First-principles data

r²SCAN gives LaPt5(10-10) in P6/mmm, no. 191 (outermost layer Pt, subsurface 2 Pt) a work function of 5.49 eV.
r²SCAN gives SrZn2As2(10-11) in P-3m1, no. 164 (outermost layer Zn, subsurface As) a surface energy of 0.43 J/m2.
r²SCAN gives ZnFeSnO4(011) in Imma, no. 74 (outermost layer half a layer of Sn, subsurface Zn) a work function of 3.53 eV.
r²SCAN predicts that an isolated Ge impurity in CsCl-type ruthenium monosilicide (remark: it replaces Si; with a chemical potential of -1.3 eV for the replaced atom) has a heat of solution from its element of -0.29 eV.
r²SCAN with HSE06 band edges gives Mn on Mg's site in Mg3Al2Si3O12 in Ia-3d (in the growth that favours it most) (remark: Its formation energy is below zero at every Fermi level, so either the crystal takes up this defect in bulk, or a competing phase that would limit it isn't listed) a formation energy with Fermi level at valence band top (charge +2) of -3.13 eV, a formation energy with Fermi level at valence band top (charge +1) of -2.33 eV, a formation energy with Fermi level at valence band top (charge 0) of -0.20 eV and a formation energy with Fermi level at valence band top (charge -1) of 7.08 eV.
r²SCAN+U predicts that the random-alloy phase of (FexIn1−x)2O3 (x = 0.25) in R-3c, no. 167 has a mean sizes of spin moments in atomic spheres (Fe) of 3.97 μB and a mean sizes of spin moments in atomic spheres (O) of 0.06 μB.
r²SCAN predicts that Cr23C6-type Co23B6(100) (outermost layer half a layer of Co, subsurface B) has an outer atoms move out from slab middle (Co) of -0.41 Å.
r²SCAN predicts that the (100) surface of CuMnFeS4 in P4122 (ending in Cu2MnFeS4 over 2 S and 2 Fe) has a work function of 5.65 eV.
r²SCAN with HSE06 band edges gives a Li-for-Mg substitution in ordered Mg0.75Zn0.25S in P-43m, no. 215 a transition level above valence band (0/-1) of 1.13 eV and a transition level below conduction band (0/-1) of 2.97 eV.
r²SCAN gives the random-alloy phase of FexTa1−xB (x = 0.5) in Cmcm, no. 63 a formation energy of -0.43 eV/atom.
r²SCAN predicts that ordered Mg0.25Zn0.75Se(110) in I-42m, no. 121 (outermost layer MgZnSe2, subsurface Zn2Se2, from the bulk band edges) has an ionization energy of 5.98 eV.
r²SCAN+rVV10 predicts that CsGaTe2(110) in C2/c, no. 15 (outermost layer 2 Te, subsurface Ga) has a filled surface states above valence top of 0.19 eV, an empty surface states below conduction bottom of 0.18 eV and a tensile surface stress averaged over directions of 0.0 N/m.
r²SCAN+rVV10 gives a neutral As vacancy in Ga2SbAs in I-42d (As-rich) a formation energy of 3.43 eV.
r²SCAN gives LuMoO4Br(001) in P-1, no. 2 (outermost layer O, subsurface Br and Mo) an outer atoms move out from slab middle (O) of -0.20 Å.
r²SCAN with HSE06 band edges gives a missing Al atom in ordered Ga0.75Al0.25P in P-43m, no. 215 a transition level above valence band (+3/+1) of 0.54 eV, a transition level below conduction band (+3/+1) of 1.76 eV, a transition level above valence band (+1/-1) of 1.02 eV, a transition level below conduction band (+1/-1) of 1.28 eV, a transition level above valence band (-2/-3) of 1.41 eV and a transition level below conduction band (-2/-3) of 0.89 eV.
r²SCAN predicts that TmNi2Al3(10-10) in P6/mmm, no. 191 (outermost layer Ni, subsurface Tm) has a work function of 3.47 eV.
r²SCAN predicts that CrNiAs2(110) in Pnnm, no. 58 (outermost layer 0.25 As (out of As), subsurface As and 2 Cr) has a work function of 4.48 eV.
r²SCAN predicts that Tc2P3(20-1) in C2/m, no. 12 (outermost layer P, subsurface Tc) has a work function of 5.54 eV.
r²SCAN predicts that BaPd4B(100) in Pnma, no. 62 (outermost layer Ba, subsurface 2 Pd) has a tensile surface stress averaged over directions of 1.1 N/m.
HSE06 predicts that calcium magnesium metasilicate(110) in C2/c, no. 15 (outermost layer O, subsurface Ca, from the bulk band edges) has an ionization energy of 8.42 eV.
HSE06 gives an O-for-As substitution in CaAl2Si2-type BaMg2As2 a transition level above valence band (+1/0) of 1.49 eV and a transition level below conduction band (+1/0) of 0.18 eV.
r²SCAN gives the (102) surface of NdZnAsO in P4/nmm (ending in ZnO over As) an outer atoms move out from slab middle (Zn) of -0.30 Å and an outer atoms move out from slab middle (O) of -0.07 Å.
r²SCAN predicts that the (01-11) surface of Cs3NaMo2O8 in P-3m1 (ending in half a plane of Cs over O, from the bulk band edges) has an electron affinity of 0.57 eV.
HSE06 predicts that a N-for-Te substitution in ordered Mg0.2Cd0.8Te in R3m, no. 160 (site 3a at 0 0 0.35) has a transition level above valence band (0/-1) of 0.09 eV and a transition level below conduction band (0/-1) of 1.69 eV.
HSE06 predicts that Zn on Te's site in ZnBeTe2 in Pmn21 (site 2a at 0 0.86 0.23) has a transition level above valence band (-1/-2) of 1.85 eV and a transition level below conduction band (-1/-2) of 0.78 eV.
r²SCAN with HSE06 band edges gives N on Al's site in AlN in F-43m a transition level above valence band (+2/+1) of 1.43 eV, a transition level below conduction band (+2/+1) of 3.12 eV, a transition level above valence band (+1/0) of 2.40 eV, a transition level below conduction band (+1/0) of 2.15 eV, a transition level above valence band (0/-1) of 3.08 eV and a transition level below conduction band (0/-1) of 1.48 eV.
r²SCAN with HSE06 band edges gives a missing Si atom in cadmium silicon phosphide chalcopyrite an emission width at 300 K (electron capture at charge +2) of 0.38 eV.
HSE06 predicts that BeZnSi2P4(110) in I-4, no. 82 (outermost layer BeSiP2, subsurface ZnSiP2, from the bulk band edges) has an ionization energy of 6.07 eV.
r²SCAN+rVV10 gives PbGd2Br2 in P-3m1, no. 164 an energy above hull of 43 meV/atom, a cohesive energy of 4.37 eV/atom, a density of 7.05 g/cm³ and a formation energy with spin-orbit coupling of -1.458 eV/atom.
r²SCAN+U predicts that Cs3MnF7(110) in P4/mbm, no. 127 (outermost layer half a layer of Cs2F2, subsurface Cs) has an outer atoms move out from slab middle (Cs) of -0.38 Å and an outer atoms move out from slab middle (F) of -0.30 Å.
r²SCAN+rVV10 with HSE06 band edges gives C vacancy in C15H15NSe2 in P-1 (site 2i at 0.19 0.49 0.4, in equilibrium with the phases into which the crystal would decompose) a formation energy with Fermi level in mid gap of 0.08 eV.
r²SCAN with HSE06 band edges gives Na on the Zn site in NaZnP in P4/nmm, no. 129 (in the growth that favours it most) a formation energy with Fermi level in mid gap of 0.18 eV.